First-principles data

At the PBEsol + Landauer transport level, the bcc W(110) / 12.3 N atoms per nm² / bcc W(110) junction (listed from the bottom up, close-packed rows parallel) (remark: the same calculation in r2SCAN missed its lab check on sharp joins of pure metals; an idealized interface) shows a specific resistance of 1.34 fΩ m², a mean probability of electron backscattering at the interface of 54.4 % and an area-normalized Landauer conductance of 0.4059 ×10¹⁵ S/m².
According to r2SCAN + Landauer transport, the Σ9 (221)[1-10] symmetric tilt grain boundary in rock-salt TiN (remark: this method missed its lab check on pure metals' clean boundaries; may not be converged) has a specific resistance of 1.31 fΩ m², a mean probability of electron backscattering at the interface of 63.1 % and an area-normalized Landauer conductance of 0.4808 ×10¹⁵ S/m².
At the PBEsol + SOC + Landauer transport level, the (11-22) twinning boundary in the WC-type phase of TaN (remark: the same calculation in r2SCAN missed its lab check on pure metals' clean boundaries; sensitive to the cell, as the crystal has few channels; may not be converged) shows a specific resistance of 151 fΩ m², a mean probability of electron backscattering at the interface of 71.0 % and an area-normalized Landauer conductance of 0.004708 ×10¹⁵ S/m².
According to LAK + Landauer transport, the Σ13 (431)[-111] symmetric tilt grain boundary in CsCl-type RhAl (remark: the same calculation in r2SCAN missed its lab check on pure metals' clean boundaries) has a specific resistance of 5.99 fΩ m², a mean probability of electron backscattering at the interface of 70.9 % and an area-normalized Landauer conductance of 0.1185 ×10¹⁵ S/m².
According to r2SCAN + Landauer transport, the hcp Ru(0001) / L12 Al3Zr(111) junction (stacking from bottom to top, 13:3 coincidence cell, strain ≤ 1.3%, close-packed rows rotated by 16° from one crystal to the next) (remark: this method missed its lab check on sharp joins of pure metals; an idealized interface) has a specific resistance of 1.74 fΩ m², an average reflection probability R for electrons incident from the lower Ru side of 77.7 %, a mean electron reflection probability, upper Al3Zr side of 51.8 % and an area-normalized Landauer conductance of 0.3728 ×10¹⁵ S/m².
At the r2SCAN + Landauer transport level, the fcc Rh(111) / 4 atomic planes of rock-salt ZrN(001) / fcc Rh(111) junction (listed from the bottom up, matched at 5:3:5 surface cells, strained by up to 1.6%, each crystal's close-packed rows turned from the last one's by 14° then 14°, the two leads aligned) (remark: this method missed its lab check on sharp joins of pure metals; an idealized interface; it has moments that may be an artifact) shows a specific resistance of 19.3 fΩ m², a mean probability of electron backscattering at the interface of 97.7 % and an area-normalized Landauer conductance of 0.05066 ×10¹⁵ S/m².
According to PBEsol + Landauer transport, the CsCl-type RhAl(110) / 4 atomic planes of bcc Ta(110) / CsCl-type RhAl(110) junction (listed from the bottom up, matched at 4:6:4 surface cells, strained by up to 2.7%, each crystal's close-packed rows turned from the last one's by 16° then 16°) (remark: the same calculation in r2SCAN missed its lab check on sharp joins of pure metals; an idealized interface) has a specific resistance of 6.58 fΩ m², a mean probability of electron backscattering at the interface of 74.4 % and an area-normalized Landauer conductance of 0.1131 ×10¹⁵ S/m².
According to r2SCAN + Landauer transport, the Σ21 (541)[-111] symmetric tilt grain boundary in CsCl-type RuAl (remark: this method missed its lab check on pure metals' clean boundaries) has a specific resistance of 0.722 fΩ m², a mean probability of electron backscattering at the interface of 49.6 % and an area-normalized Landauer conductance of 0.6870 ×10¹⁵ S/m².
According to LAK + Landauer transport, the Σ41 (540)[001] symmetric tilt grain boundary in fcc Al (remark: the same calculation in r2SCAN missed its lab check) has a specific resistance of 0.304 fΩ m², a mean probability of electron backscattering at the interface of 29.0 % and an area-normalized Landauer conductance of 0.9520 ×10¹⁵ S/m².
At the LAK + Landauer transport level, the asymmetric 35.4° grain boundary (1 -4 1)/(-11 -4 5) (Σ27) in fcc Au (remark: the same calculation in r2SCAN missed its lab check; a form of nearly equal energy has another resistance) shows a specific resistance of 0.205 fΩ m², an average probability that an electron coming from the (1 -4 1) grain is reflected of 15.6 %, an average probability that an electron coming from the (-11 -4 5) grain is reflected of 14.8 % and an area-normalized Landauer conductance of 0.7447 ×10¹⁵ S/m².
According to r2SCAN + Landauer transport, the Σ87 (11 -7 2)[11-2] symmetric tilt grain boundary in bcc Ta (remark: this method missed its lab check; may depend on the cell's size) has a specific resistance of 0.760 fΩ m², a mean probability of electron backscattering at the interface of 56.8 % and an area-normalized Landauer conductance of 0.7471 ×10¹⁵ S/m².
At the LAK + Landauer transport level, the C40 TaSi2(0001) / 7 atomic planes of N-terminated rock-salt TiN(111) / C40 TaSi2(0001) junction (films in order from the bottom, supercell of 3/7/3 surface cells, strained ≤ 3% to match, close-packed rows of each film at 17° then 17° to those of the film below) (remark: the same calculation in r2SCAN missed its lab check on sharp joins of pure metals; an idealized interface) shows a specific resistance of 6.50 fΩ m², a mean probability of electron backscattering at the interface of 69.1 % and an area-normalized Landauer conductance of 0.1063 ×10¹⁵ S/m².
At the PBEsol + Landauer transport level, the Σ41 (540)[001] symmetric tilt grain boundary in CsCl-type IrAl (remark: the same calculation in r2SCAN missed its lab check on pure metals' clean boundaries; a lower structure may exist; the boundary changed form in its last relaxation; may not be converged) shows a specific resistance of 4.07 fΩ m², a mean probability of electron backscattering at the interface of 57.0 % and an area-normalized Landauer conductance of 0.1399 ×10¹⁵ S/m².
At the LAK + Landauer transport level, the fcc Rh(111) / 4 atomic planes of rock-salt TiN(001) / fcc Rh(111) junction (listed from the bottom up, matched at 16:11:16 surface cells, strained by up to 1.6%, each crystal's close-packed rows turned from the last one's by 4° then 4°, the two leads twinned) (remark: the same calculation in r2SCAN missed its lab check on sharp joins of pure metals; an idealized interface) shows a specific resistance of 2.69 fΩ m², a mean probability of electron backscattering at the interface of 85.7 % and an area-normalized Landauer conductance of 0.3187 ×10¹⁵ S/m².
At the LAK + Landauer transport level, the bcc Mo(110) / B32 LiAl(110) junction (stack given from the bottom up, 4/1 in-plane cell matching, maximum strain 0.3%, parallel close-packed rows) (remark: the same calculation in r2SCAN missed its lab check on sharp joins of pure metals; an idealized interface; sensitive to the cell, as the crystal has few channels) shows a specific resistance of 19.4 fΩ m², an average reflection probability R for electrons incident from the lower Mo side of 96.1 %, a mean electron reflection probability, upper LiAl side of 71.3 % and an area-normalized Landauer conductance of 0.04315 ×10¹⁵ S/m².
At the r2SCAN + Landauer transport level, the Σ3 (11-1)/(-1-15)[1-10] asymmetric tilt grain boundary in fcc Ir (remark: this method missed its lab check) shows a specific resistance of 0.502 fΩ m², an average probability that an electron coming from the (11-1) grain is reflected of 47.7 %, an average probability that an electron coming from the (-1-15) grain is reflected of 51.5 % and an area-normalized Landauer conductance of 0.9883 ×10¹⁵ S/m².
At the LAK + Landauer transport level, a pair of cubic L1_2 Al3Sc(111) leads joined through 11.5 × 10¹⁴ atoms cm⁻² of carbon (bottom-to-top order, close-packed directions parallel, both leads aligned) (remark: the same calculation in r2SCAN missed its lab check on sharp joins of pure metals; an idealized interface) shows a specific resistance of 3.01 fΩ m², a mean probability of electron backscattering at the interface of 61.9 % and an area-normalized Landauer conductance of 0.2057 ×10¹⁵ S/m².
According to r2SCAN + Landauer transport, the Si-rich antiphase boundary on (1 1 1) with displacement vector 1/2[1 0 0] in fluorite CoSi2 (remark: this method missed its lab check on pure metals' clean boundaries) has a specific resistance of 0.841 fΩ m², a mean probability of electron backscattering at the interface of 41.0 % and an area-normalized Landauer conductance of 0.4873 ×10¹⁵ S/m².
At the LAK + Landauer transport level, the (1 -1 0 1)/(8 -3 -5 -7) asymmetric grain boundary (61°) in hcp Ru (remark: the same calculation in r2SCAN missed its lab check; a form of nearly equal energy has another resistance) shows a specific resistance of 0.768 fΩ m², an average probability that an electron coming from the (1 -1 0 1) grain is reflected of 55.3 %, an average probability that an electron coming from the (8 -3 -5 -7) grain is reflected of 56.2 % and an area-normalized Landauer conductance of 0.7266 ×10¹⁵ S/m².
According to LAK + Landauer transport, the a fault with a vector of about [0 -0.5 0.33], which began as the Mo-rich antiphase boundary on (0 0 1) with displacement vector 1/3[0 0 1] in C11b MoSi2 (remark: the same calculation in r2SCAN missed its lab check on pure metals' clean boundaries; it slid to another displacement vector as it relaxed; sensitive to the cell, as the crystal has few channels) has a specific resistance of 23.9 fΩ m², a mean probability of electron backscattering at the interface of 71.1 % and an area-normalized Landauer conductance of 0.02979 ×10¹⁵ S/m².
According to PBEsol + Landauer transport, the fcc Rh(111) / 7.1 N atoms per nm² / fcc Rh(111) junction (listed from the bottom up, close-packed rows parallel, the two leads twinned) (remark: the same calculation in r2SCAN missed its lab check on sharp joins of pure metals; an idealized interface) has a specific resistance of 0.563 fΩ m², a mean probability of electron backscattering at the interface of 54.9 % and an area-normalized Landauer conductance of 0.9764 ×10¹⁵ S/m².
At the PBEsol + Landauer transport level, the asymmetric 46.8° grain boundary (1 -12 8)/(14 -3 2) (Σ19) in CsCl-type NiAl (remark: the same calculation in r2SCAN missed its lab check on pure metals' clean boundaries; a form of nearly equal energy has another resistance) shows a specific resistance of 0.743 fΩ m², an average probability that an electron coming from the (1 -12 8) grain is reflected of 44.0 %, an average probability that an electron coming from the (14 -3 2) grain is reflected of 42.0 % and an area-normalized Landauer conductance of 0.5783 ×10¹⁵ S/m².
At the LAK + Landauer transport level, the asymmetric (-5 5 -2)/(-1 1 1) grain boundary with 61° misorientation in θ-CuAl2 (remark: the same calculation in r2SCAN missed its lab check on pure metals' clean boundaries) shows a specific resistance of 0.505 fΩ m², an average probability that an electron coming from the (-5 5 -2) grain is reflected of 31.0 %, an average probability that an electron coming from the (-1 1 1) grain is reflected of 33.0 % and an area-normalized Landauer conductance of 0.6337 ×10¹⁵ S/m².
At the LAK + Landauer transport level, the Σ7 (321)[-111] symmetric tilt grain boundary in rock-salt TiC (remark: the same calculation in r2SCAN missed its lab check on pure metals' clean boundaries) shows a specific resistance of 17.8 fΩ m², a mean probability of electron backscattering at the interface of 85.5 % and an area-normalized Landauer conductance of 0.04809 ×10¹⁵ S/m².